First-principles data

We ran PBEsol ΔSCF on r2SCAN+rVV10 geometries on a surface Hf atom (bonded to 3 O, 4 F and H; 2.2 Å below the adsorbate-free surface's top heavy atom) beside intact adsorbed SiH3(NiPr2) on fluorinated monoclinic HfO2(-111), with 18.3 F per nm² (coverage 0.76 per nm²) (remark: its lab check passed, but had no case like this; the surface is metastable, as it has a lower form; a bond of the surface opens; less sure, as electrons probably drifted into a level that the hole pulls down; less sure for a transition metal in a compound) and found that its core-level Hf 4f7/2 binding-energy shift (relative to the substrate's own line) is 0.64 eV.